{"formula": "gas-phase dissociative electron attachment e⁻ + SiH2(OMe) → SiH2 + OCH3⁻", "xc": "PBE0-D3(BJ)//ωB97X-D3(BJ)", "remark": "not checked against measurements", "thermochemical threshold energy at 0 K [eV]": 2.34}
{"formula": "the gas-phase dissociative electron attachment e⁻ + SiHBr2I → SiHBr2⁻ + I", "xc": "r2SCAN-D4//ωB97X-D3(BJ)", "remark": "not checked against measurements", "thermochemical threshold energy at 0 K [eV]": 0.60}
{"formula": "gas-phase dissociative electron attachment e⁻ + BCl3(NHMe2) → BCl2(NHMe2)⁻ (as loosely held pieces) + Cl", "xc": "CCSD(T)//ωB97X-D3(BJ)", "remark": "not checked against measurements", "thermochemical threshold energy at 0 K [eV]": 4.63}
{"formula": "gas-phase dissociative ionization e⁻ + SiMe(OMe)2 → SiMe(OMe) + OCH3⁺ (rearranged) + 2 e⁻", "xc": "B2GP-PLYP-D3(BJ)//ωB97X-D3(BJ)", "remark": "not checked against measurements", "thermochemical threshold energy at 0 K [eV]": 10.54}
{"formula": "gas-phase dissociative electron attachment e⁻ + Mo(NtBu)2(NMe2) → Mo(NtBu)(NMe2)⁻ + NtBu", "xc": "r2SCAN-D4//ωB97X-D3(BJ)", "remark": "not checked against measurements", "thermochemical threshold energy at 0 K [eV]": 4.25}
{"formula": "the gas-phase dissociative ionization e⁻ + MoCp2(OMe) → MoCp(OMe) + Cp⁺ + 2 e⁻", "xc": "r2SCAN-D4//ωB97X-D3(BJ)", "remark": "not checked against measurements", "thermochemical threshold energy at 0 K [eV]": 11.30}
{"formula": "the gas-phase ion-pair formation e⁻ + WCp(CO)2(NO) → WCp(CO)2⁺ + NO⁻ + e⁻", "xc": "B2GP-PLYP-D3(BJ)//ωB97X-D3(BJ)", "remark": "not checked against measurements; a ground state's spin is unsure; spin-contaminated", "thermochemical threshold energy at 0 K [eV]": 11.45}
{"formula": "gas-phase dissociative electron attachment e⁻ + InCl(OEt) → In(OEt) + Cl⁻", "xc": "CCSD(T)//ωB97X-D3(BJ)", "remark": "not checked against measurements", "thermochemical threshold energy at 0 K [eV]": -1.58}
{"formula": "gas-phase dissociative electron attachment e⁻ + AlCl2(NMe3) → AlCl(NMe3) + Cl⁻", "xc": "PBE0-D3(BJ)//ωB97X-D3(BJ)", "remark": "not checked against measurements", "thermochemical threshold energy at 0 K [eV]": 0.34}
{"formula": "the gas-phase ion-pair formation e⁻ + Ga(EtCp)Me → Ga(EtCp)⁺ + CH3⁻ + e⁻", "xc": "ωB97M-V//ωB97X-D3(BJ)", "remark": "not checked against measurements", "thermochemical threshold energy at 0 K [eV]": 8.03}
{"formula": "dissociative ionization of gas-phase GeHBr2 by electron impact to give GeHBr⁺ + Br + 2e⁻", "xc": "CCSD(T)//ωB97X-D3(BJ)", "remark": "not checked against measurements", "thermochemical threshold energy at 0 K [eV]": 11.20}
{"formula": "gas-phase dissociative ionization e⁻ + RuCp(allyl)(CO) → RuCp(CO)⁺ + allyl + 2 e⁻", "xc": "B2GP-PLYP-D3(BJ)//ωB97X-D3(BJ)", "remark": "not checked against measurements", "thermochemical threshold energy at 0 K [eV]": 10.33}
{"formula": "gas-phase ion-pair formation e⁻ + GeH2(vinyl) → GeH(vinyl)⁺ (rearranged) + H⁻ + e⁻", "xc": "r2SCAN-D4//ωB97X-D3(BJ)", "remark": "not checked against measurements", "thermochemical threshold energy at 0 K [eV]": 9.02}
{"formula": "gas-phase DI process e⁻ + Mo(C4H6)(CO) → 2e⁻ + Mo(C4H6)⁺ + CO", "case": "ligand: butadiene", "xc": "B2GP-PLYP-D3(BJ)//ωB97X-D3(BJ)", "remark": "not checked against measurements", "thermochemical threshold energy at 0 K [eV]": 8.18}
{"formula": "gas-phase ion-pair formation e⁻ + In(acac) → In⁺ + acac⁻ + e⁻", "case": "acac: acetylacetonato", "xc": "CCSD(T)//ωB97X-D3(BJ)", "remark": "not checked against measurements", "thermochemical threshold energy at 0 K [eV]": 6.89}
{"formula": "the gas-phase dissociative electron attachment e⁻ + CrO2F2 → CrO2F + F⁻", "xc": "CCSD(T)//ωB97X-D3(BJ)", "remark": "not checked against measurements; some of this molecule's thresholds have a large triples correction; spin-contaminated", "thermochemical threshold energy at 0 K [eV]": 1.41}
{"formula": "Cl-loss channel forming AlHF⁻ in DEA to gaseous AlHFCl", "xc": "PBE0-D3(BJ)//ωB97X-D3(BJ)", "remark": "not checked against measurements", "thermochemical threshold energy at 0 K [eV]": 3.73}
{"formula": "gas-phase DI process e⁻ + CH2FCF3 → 2e⁻ + CF3⁺ + CH2F", "case": "parent molecule: 1,1,1,2-tetrafluoroethane", "xc": "PBE0-D3(BJ)//ωB97X-D3(BJ)", "thermochemical threshold energy at 0 K [eV]": 13.04}
{"formula": "dissociative ionization of gas-phase GeFBr by electron impact to give GeBr⁺ + F + 2e⁻", "xc": "r2SCAN-D4//ωB97X-D3(BJ)", "remark": "not checked against measurements", "thermochemical threshold energy at 0 K [eV]": 12.78}
{"formula": "the gas-phase dissociative ionization e⁻ + MoMe6 → MoMe5⁺ (rearranged) + CH3 + 2 e⁻", "xc": "r2SCAN-D4//ωB97X-D3(BJ)", "remark": "not checked against measurements", "thermochemical threshold energy at 0 K [eV]": 7.35}
{"formula": "the gas-phase dissociative electron attachment e⁻ + RhClBr2 → RhBr2 + Cl⁻", "xc": "B2GP-PLYP-D3(BJ)//ωB97X-D3(BJ)", "remark": "not checked against measurements; a ground state's spin is unsure", "thermochemical threshold energy at 0 K [eV]": -1.01}
{"formula": "I-loss channel forming TaI⁻ in DEA to gaseous TaI2", "xc": "ωB97M-V//ωB97X-D3(BJ)", "remark": "not checked against measurements; includes a large, rough spin-orbit shift; a ground state's spin is unsure", "thermochemical threshold energy at 0 K [eV]": 1.92}
{"formula": "O-loss channel forming ZrBr2⁻ in DEA to gaseous ZrOBr2", "xc": "B2GP-PLYP-D3(BJ)//ωB97X-D3(BJ)", "remark": "not checked against measurements; a ground state's spin is unsure", "thermochemical threshold energy at 0 K [eV]": 6.18}
{"formula": "electron-induced cleavage of a free Zr(OH)4 molecule into neutral Zr(OH)3, the OH⁺ fragment ion and 2 outgoing electrons", "xc": "B2GP-PLYP-D3(BJ)//ωB97X-D3(BJ)", "remark": "not checked against measurements", "thermochemical threshold energy at 0 K [eV]": 18.33}
{"formula": "dissociative ionization of gas-phase CH2FO by electron impact to give HCOF⁺ + H + 2e⁻", "case": "parent molecule: fluoromethoxy radical", "xc": "CCSD(T)//ωB97X-D3(BJ)", "remark": "not checked against measurements", "thermochemical threshold energy at 0 K [eV]": 12.68}
{"formula": "the gas-phase dissociative ionization e⁻ + RhCp(C4H6) → Rh(C4H6)⁺ + Cp + 2 e⁻", "case": "ligand: butadiene", "xc": "r2SCAN-D4//ωB97X-D3(BJ)", "remark": "not checked against measurements", "thermochemical threshold energy at 0 K [eV]": 10.57}
{"formula": "gas-phase dissociative ionization e⁻ + (CH2SiH2)2 → C2H7Si2 (SMILES [CH]1[SiH2]C[SiH2]1) + H⁺ + 2 e⁻", "case": "parent molecule: 1,3-disilacyclobutane", "xc": "ωB97M-V//ωB97X-D3(BJ)", "remark": "not checked against measurements", "thermochemical threshold energy at 0 K [eV]": 17.64}
{"formula": "dissociative electron ionisation of an isolated SiFClBr2 molecule giving neutral SiFClBr, Br⁺ and 2 outgoing electrons", "xc": "ωB97M-V//ωB97X-D3(BJ)", "remark": "not checked against measurements", "thermochemical threshold energy at 0 K [eV]": 15.68}
{"formula": "gas-phase dissociative electron attachment e⁻ + IrCp(CO)(NH3) → Ir(CO)(NH3)⁻ + Cp", "xc": "PBE0-D3(BJ)//ωB97X-D3(BJ)", "remark": "not checked against measurements", "thermochemical threshold energy at 0 K [eV]": 2.42}
{"formula": "gas-phase dissociative electron attachment e⁻ + TiCl(NMe2) → Ti(NMe2) + Cl⁻", "xc": "r2SCAN-D4//ωB97X-D3(BJ)", "remark": "not checked against measurements; a ground state's spin is unsure", "thermochemical threshold energy at 0 K [eV]": 1.61}
{"formula": "the gas-phase dissociative electron attachment e⁻ + ZnEt(CF3) → ZnEt + CF3⁻", "xc": "B2GP-PLYP-D3(BJ)//ωB97X-D3(BJ)", "remark": "not checked against measurements", "thermochemical threshold energy at 0 K [eV]": 1.43}
{"formula": "Cl⁻ + GeHFCl⁺ ion-pair channel of gas-phase GeHFCl2 under electron impact", "xc": "r2SCAN-D4//ωB97X-D3(BJ)", "remark": "not checked against measurements", "thermochemical threshold energy at 0 K [eV]": 9.03}